First-principles data

With PET-OMAD-S (machine-learned potential), we obtain for a neutral Pd interstitial in Cs2PdAuO4 (Amm2) (32-atom cell, from the pure elements) a formation energy of 0.5 eV.

Calculations on PtWNb14 (Cmmm) with HSE yield a density of states within about 0.4 eV of the Fermi level of 0.826 states/eV per atom.

With OFR2, we obtain for the Y_Zr defect in Ru3ZrC (Pm-3m) (site fraction 1/8) (remark: doubtful: it includes the strain energy of another functional's geometry) a substitution energy of 0.3 eV.

With HSE, we obtain for Sr2Cu3InGe4 (P-4m2) a density of states within about 0.4 eV of the Fermi level of 0.267 states/eV per atom.

With r²SCAN, we obtain for the neutral v_La defect in Al2LaC2 (P-3m1) (30 atoms per supercell, pure elements as reference) a formation energy of 2.6 eV.

With LMBJ, we obtain for the Bi_Te defect in ordered CdSe0.5Te0.5 (I-42d) (site fraction 1/8) (remark: doubtful) a net spin moment of the cell of 1 μB.

With r²SCAN, we obtain for the (0001) surface plane of Ga8Pt6Ge (R-3) (film 10.5 angstroms in thickness) (remark: doubtful) a density of states within about 0.2 eV of the Fermi level of 0.281 states/eV per atom.

Calculations on the neutral v_S defect (site 2 of 3) in ordered PtS1.5Se0.5 (Pm) (calculated in a cell of 24 atoms) with revM11 (remark: doubtful) yield a computed widest gap near the Fermi level of 4.070 eV and a computed gap between filled and empty levels of 4.070 eV.